{"formula": "RbNaHg2Br6", "sg": "R-3", "xc": "PET-OMat-S (machine-learned potential)", "remark": "without LO-TO splitting", "top optical phonon [cm-1]": 144}
{"formula": "CaNiSi2", "sg": "Cmcm", "xc": "SevenNet-l3i5 (machine-learned potential)", "remark": "without LO-TO splitting", "top optical phonon [cm-1]": 410}
{"formula": "Y4Al2O", "sg": "I4/mmm", "xc": "DFT-PBEsol", "remark": "without LO-TO splitting", "top optical phonon [cm-1]": 457}
{"formula": "Ni2AgAl3", "sg": "P4/mmm", "xc": "MACE-MPA-0 (machine-learned potential)", "remark": "without LO-TO splitting", "top optical phonon [cm-1]": 321}
{"formula": "TaNbInC", "sg": "P-6m2", "xc": "PET-OMat-S (machine-learned potential)", "remark": "without LO-TO splitting", "top optical phonon [cm-1]": 649}
{"formula": "LaCuIn", "sg": "P-62m", "xc": "MACE-MPA-0 (machine-learned potential)", "remark": "without LO-TO splitting", "top optical phonon [cm-1]": 137}
{"formula": "HfTiSiGe", "sg": "P21/m", "xc": "DFT-PBEsol", "remark": "without LO-TO splitting", "top optical phonon [cm-1]": 437}
{"formula": "Ru2IrCo4", "sg": "R3m", "xc": "DFT (r2SCAN)", "remark": "doubtful; without LO-TO splitting", "top optical phonon [cm-1]": 267}